{"formula": "silicon contacted by amorphous Ni0.50Si0.50 (sample 3) with Sb in place of Si at site 1 of plane 1 (4 neighboring Si atoms)", "xc": "r2SCAN", "volume added by the dopant [Å³]": 7.60, "energy left once the dopant is taken out [eV]": 0.00085, "volume change left once the dopant is taken out, in size [Å³]": 0.24}
{"formula": "Σ11(332) boundary of copper with O solute in interstice 1", "xc": "r2SCAN", "excess volume [Å]": 0.326, "specific resistance [fΩ m²]": 0.49}
{"formula": "P_Ge at the a-Ni0.50(Si,Ge)0.50/Si0.5Ge0.5 contact (plane 3, site 2, 3 Ge + 1 Si neighbours, sample 3)", "xc": "r²SCAN (VASP, unrelaxed)", "segregation energy from the bulk [eV]": -0.7, "shift of the electron barrier [eV]": -0.415}
{"formula": "reaction between HF and the (HO)2Si group in an F-passivated Si2O2 ring cluster", "xc": "CCSD(T) (PySCF, basis: def2-TZVPD, threshold: 0.0001)", "reaction energy [eV]": -1.785}
{"formula": "Ge-site Ga impurity in the amorphous overlayer of Ti0.33(Si,Ge)0.67/Si0.5Ge0.5 contact sample #3 (site #6, neighbors Ti ×3, Ge ×1, Si ×2)", "xc": "r²SCAN (our DFT code, unrelaxed, k points: 4)", "segregation energy from the bulk [eV]": -0.49, "shift of the electron barrier [eV]": 0.048}
{"formula": "Ga for Si in plane 2 (site 2, with 1 Ti and 4 Si as neighbours) at a contact of amorphous Ti0.50Si0.50 on Si, sample 7", "xc": "HSE06 with spin–orbit coupling", "segregation energy from the bulk [eV]": -0.99, "shift of the electron barrier [eV]": 0.122}
{"formula": "Ge hopping along Si¹⁺-Si¹⁺-O at a Si(110)/SiO2 interface, model D (entry 15: Si-Si 2.33 Å, Si-O-Si 128°)", "xc": "HSE06 (CP2K, on a learned potential's structure)", "energy change in the hop [eV]": 0.840}
{"formula": "molybdenum sigma-11 (332) grain boundary", "xc": "LDA (SIESTA, unrelaxed, basis: double-ζ polarised, mesh ang: 28, transmission mesh ang: 130)", "specific resistance [fΩ m²]": 0.826}
{"formula": "H3Si-SiH3 bond activation by insertion of Al(SiH3)", "xc": "CCSD(T) at the basis limit", "insertion barrier [kJ/mol]": 34.03, "reaction energy [kJ/mol]": -125.83, "singlet-triplet gap of the attacker [kJ/mol]": 142.10}
{"formula": "Σ11(332) boundary of molybdenum with S solute in interstice 1", "xc": "r²SCAN (our DFT code, on a learned potential's structure, mesh ang: 32)", "segregation energy per defect [eV]": -2.47}
{"formula": "SiH(OH) insertion into H3Si-I", "xc": "CCSD(T) at the basis limit", "insertion barrier [kJ/mol]": 10.86, "reaction energy [kJ/mol]": -187.86}
{"formula": "F2(HO)Si-OSiH3", "xc": "MP2 (Psi4, basis: jun-cc-pV(Q+d)Z)", "reaction energy with a CF radical [eV]": -1.837}
{"formula": "Ge-site P impurity in the amorphous overlayer of the Ti0.50(Si,Ge)0.50/Si0.5Ge0.5 contact (wide sample #4, site #6, neighbors Ti ×5, Ge ×1, Si ×1)", "xc": "HSE06 (VASP, unrelaxed)", "segregation energy from the bulk [eV]": -1.04, "shift of the electron barrier [eV]": -0.004}
{"formula": "a Σ17(410) grain boundary in Cu with C in hole 3", "xc": "r²SCAN (our DFT code, on a learned potential's structure, mesh ang: 28, transmission mesh ang: 130)", "specific resistance [fΩ m²]": 0.519}
{"formula": "Ge-site B impurity in the amorphous overlayer of the Ti0.50(Si,Ge)0.50/Si0.5Ge0.5 contact (wide sample #9, site #5, neighbors Ti ×2, Ge ×2, Si ×2)", "xc": "r2SCAN", "volume added by the dopant [Å³]": -11.9, "energy left once the dopant is taken out [eV]": 0.0012, "volume change left once the dopant is taken out, in size [Å³]": 0.022}
{"formula": "O/Cu(111) at +7.5% strain", "xc": "BEEF-vdW (VASP, free layers: 3, k points: 16, layers: 6)", "O adsorption energy at 1/4 ML [eV]": -1.73, "O adsorption energy from 1/4 to 1/2 ML [eV]": -0.69}
{"formula": "oxygen adsorbed on a single atomic layer of iridium over platinum on osmium (0001)", "xc": "HSE06 (our DFT code, free layers: 2, layers: 4)", "O adsorption energy at 1/4 ML [eV]": -2.33, "change in work function at 1/4 ML [eV]": 0.20}
{"formula": "(10-13) grain boundary in Ru with S substituted at the small-volume site", "xc": "LDA (Quantum ESPRESSO, on a learned potential's structure, mesh ang: 32)", "segregation energy per defect [eV]": -0.91}
{"formula": "Sn_Si defect coordinated to 3 Ti and 3 Si at site 1 in plane 1 of Si/a-Ti0.50Si0.50 junction sample 11", "xc": "r2SCAN", "volume added by the dopant [Å³]": 6.97, "energy left once the dopant is taken out [eV]": 0.00060, "volume change left once the dopant is taken out, in size [Å³]": 0.043}
{"formula": "a Σ11(113) grain boundary in Rh with N in hole 1, in a 2-fold cell", "xc": "r²SCAN (VASP, on a learned potential's structure, grain ang: 14, mesh ang: 32, relaxed ang: 10)", "segregation energy per defect [eV]": -0.39}
{"formula": "oxygen adsorbed on a single atomic layer of platinum over silver on gold (111)", "xc": "the mean of r²SCAN and BEEF-vdW", "O adsorption energy at 1/4 ML [eV]": -1.55, "O adsorption energy from 1/4 to 1/2 ML [eV]": -0.87, "O adsorption energy from 1/2 to 1 ML [eV]": 0.57, "change in work function at 1/4 ML [eV]": -0.16, "upright O vibration at 1/4 ML [cm⁻¹]": 363, "energy of swapping the top two layers under oxygen [eV/atom]": 0.42}
{"formula": "C hopping along NH(for O)-Si⁴⁺-NH(for O) at a Si(001)/SiO2 interface, model B (around 4: Si-O-Si 125° and 131°) at -3.0% strain", "xc": "HSE06", "migration barrier [eV]": 2.20}
{"formula": "Cu Σ19(331) GB with S_i at site 3", "xc": "r²SCAN (CP2K, on a learned potential's structure, mesh ang: 28, transmission mesh ang: 130)", "specific resistance [fΩ m²]": 1.238}
{"formula": "Sb_Ge at the a-Ti0.50(Si,Ge)0.50/Si0.5Ge0.5 contact (plane 4, site 3, 1 Ge + 3 Si neighbours, sample 6)", "xc": "HSE06 (VASP, unrelaxed, spin: True, spin orbit: False)", "segregation energy from the bulk [eV]": -0.62, "shift of the electron barrier [eV]": -0.809}
{"formula": "O/Sc/Sc/Hf(0001)", "xc": "BEEF-vdW (Quantum ESPRESSO)", "O adsorption energy at 1/4 ML [eV]": -6.05}
{"formula": "S_Si defect coordinated to 2 Ti and 3 Si at site 2 in plane 1 of Si/a-Ti0.50Si0.50 junction sample 13", "xc": "HSE06 with spin–orbit coupling", "segregation energy from the bulk [eV]": -1.61, "shift of the electron barrier [eV]": -0.186}
{"formula": "Σ11(113) boundary of iridium with O solute in interstice 3", "xc": "r2SCAN", "segregation energy per defect [eV]": -1.13, "excess volume [Å]": 0.908}
{"formula": "germanium moving along the O-Sn-O linkage formed by tin substitution for Si⁴⁺ in model D of the interface between Si(110) and SiO2, strained by +2.0% (around site 16, Si-O-Si angles of 129° and 152°)", "xc": "HSE06", "formation energy relative to the atom in crystalline Si [eV]": 1.29, "energy change in the hop [eV]": 0.230}
{"formula": "molecule with the structural formula (HO)3Si-OCH3", "xc": "ωB97M-V (Psi4, def2-TZVPD, basis: jun-cc-pV(Q+d)Z)", "Si-O bond energy [eV]": 5.350}
{"formula": "Si diffusion via O–Si⁴⁺–O at the SiO2/Si(001) interface strained by -0.1% (model B, hop around site 1, ∠Si–O–Si = 123° and 150°)", "xc": "r²SCAN (VASP, relaxed, arrangements: 3, force limit: 0.035, mesh: 1, test path: True)", "migration barrier [eV]": 0.37}
{"formula": "silicon contacted by amorphous Ni0.50Si0.50 (sample 4) with B in place of Si at site 1 of plane 3 (4 neighboring Si atoms)", "xc": "HSE06 with spin–orbit coupling", "segregation energy from the bulk [eV]": -0.26, "shift of the electron barrier [eV]": 0.573}
{"formula": "Σ = 13 (320) CSL boundary in molybdenum (second configuration) containing one carbon impurity in each of interstices 1 and 2", "xc": "HSE06 (our DFT code, on a learned potential's structure, mesh ang: 32)", "segregation energy per defect [eV]": -2.70}